Calculated properties

DFT-PBEsol gives InGaZnO4 in R3m (-3% uniaxial deformation along [11-20]) an electron band mass of 0.19 m_e. In the lab, unstrained InGaZnO4 (amorphous) shows an electron mass of 0.34 m_e.

DFT-PBEsol gives CdZnS2 in P6_3mc ((10-10) plane strained biaxially by -2%) an electron band mass of 0.15 m_e.

rev-vdW-DF2 gives Pb8S2Se5Te in Pm (remark: doubtful: the gap is so narrow that the bands may be inverted) an electron band mass of 0.13 m_e.

PBEsol+D3(BJ) gives H2ZnSO5 in P-1 (remark: doubtful: the differences between the cells may be largely numerical noise or rounding) an electron band mass of 0.47 m_e.

DFT-PBE gives BaSrHf2O6 in P4/mmm an electron band mass of 0.46 m_e.

DFT (LDA) predicts that CaCO3 in Pnma ((001) plane strained biaxially by -0.8%) has an electron band mass of 1.27 m_e.

r2SCAN+D3(BJ) gives W3MoS6Te2 in Pm (+1.5% biaxial strain in the (001) plane, other dimensions held) (remark: doubtful) an electron band mass of 0.64 m_e.

DFT-PBEsol gives a nanosheet of GeSb2Te4 an electron band mass of 0.09 m_e.

PBE+D3(BJ) gives Sb4S2TeSeI4 in Pm ([010]–[100] shear strain: +1.2%) an electron band mass of 0.31 m_e.

DFT-PBEsol gives AgLiBeS2 in I-4m2 an electron band mass of 0.20 m_e.

GLLB-SC gives tetragonal Sr2MgWO6 ((001) plane strained biaxially by -1.2%) (remark: doubtful) an electron band mass of 1.78 m_e.

DFT-PBEsol predicts that Zr3SiO8 in Amm2 has an electron band mass of 1.21 m_e.